With DFT-r2SCAN, we obtain for ZrIrBi in F-43m a wavenumber of the highest-lying longitudinal polar phonon of 201 cm-1.